{"compound": "4H-SiC", "space_group": "P6₃mc, no. 186", "system": "phosphorus atom occupying a silicon lattice site next to a carbon-on-silicon antisite, 4H polytype, charge 0, spin 1/2, on the quasi-cubic site of Si and the quasi-cubic site of Si, about C1 symmetry, nucleus: P with 4 C at 1.71 to 1.84 Å, part of the defect, 3.53 Å from the atom with the most spin", "method": "DFT-HSE06", "remark": "this charge is never the stable one", "Voronoi spin population of the atom [electrons]": 0.004, "d-orbital spin population in the atom's PAW sphere [electrons]": 0.003}
{"compound": "hexagonal La₂O₃", "system": "silicon atom occupying a lanthanum lattice site next to a fluorine atom occupying an oxygen lattice site, charge +1, spin 1/2, on the O site with 6 La at a mean 2.73 Å, about C1 symmetry, nucleus: F with 5 La at 2.55 to 2.89 Å, part of the defect, 2.73 Å from the atom with the most spin", "method": "PBEsol on HSE06 geometries", "remark": "this charge is never the stable one; the cell is far too small for this state", "Voronoi spin population of the atom [electrons]": 0.002}
{"compound": "HfO2", "space_group": "Pca21", "system": "F on O's site next to Ti on Hf's site, charge 0, spin 1/2, on the O site with 3 Hf at a mean 2.10 Å, about C1 symmetry, nucleus: Ti with 6 O at 2.04 to 2.39 Å and 1 F at 2.15 Å, part of the defect and with the most spin", "method": "DD-PBE0 on HSE06 geometries", "remark": "the electron may be partly the host's own", "Voronoi spin population of the atom [electrons]": 0.906}
{"compound": "HfZrO₄", "space_group": "Pc, no. 7", "system": "nitrogen atom occupying an oxygen lattice site next to a nitrogen atom occupying an oxygen lattice site, polar orthorhombic phase, Hf and Zr in alternate (001) planes, charge -1, spin 1/2, on the O site with 2 Hf and 1 Zr at a mean 2.11 Å and the O site with 2 Hf and 2 Zr at a mean 2.19 Å, about C1 symmetry, nucleus: Zr with 5 O at 2.06 to 2.29 Å and 2 N at 2.09 to 2.21 Å, 2.21 Å from the atom with the most spin", "method": "DD-PBE0 on HSE06 geometries", "remark": "this charge is never the stable one", "Voronoi spin population of the atom [electrons]": -0.014}
{"compound": "hafnon (HfSiO₄)", "system": "hydrogen interstitial defect next to an yttrium atom occupying a hafnium lattice site, charge -1, spin 1/2, about C1 symmetry, nucleus: Hf with 8 O at 2.09 to 2.33 Å, 4.07 Å from the atom with the most spin", "method": "DFT-HSE06", "remark": "this charge is never the stable one", "Voronoi spin population of the atom [electrons]": 0.010, "s-orbital spin population in the atom's PAW sphere [electrons]": 0.001, "p-projected spin magnetization within the atom's PAW sphere [electrons]": 0.001, "d-orbital spin population in the atom's PAW sphere [electrons]": 0.010}
{"compound": "beta-Ga₂O₃", "space_group": "C2/m, no. 12", "system": "iron atom occupying a gallium lattice site next to a beryllium atom occupying a gallium lattice site, charge -1, spin 5/2, on the Ga site with 4 O at a mean 1.84 Å and the Ga site with 6 O at a mean 2.00 Å, about C1 symmetry, nucleus: Fe with 6 O at 1.91 to 2.26 Å, part of the defect and with the most spin", "method": "DFT-HSE06", "Voronoi spin population of the atom [electrons]": 4.289, "s-orbital spin population in the atom's PAW sphere [electrons]": 0.013, "p-projected spin magnetization within the atom's PAW sphere [electrons]": 0.027, "d-orbital spin population in the atom's PAW sphere [electrons]": 4.207}
{"compound": "monoclinic ZrO2", "space_group": "P21/c", "system": "Ru on Zr's site, charge -3, spin 1/2, about C1 symmetry, nucleus: Zr with 7 O at 1.98 to 2.30 Å, 3.65 Å from the atom with the most spin", "method": "DFT-HSE06", "remark": "this charge is never the stable one", "Voronoi spin population of the atom [electrons]": 0.007, "d-orbital spin population in the atom's PAW sphere [electrons]": 0.006}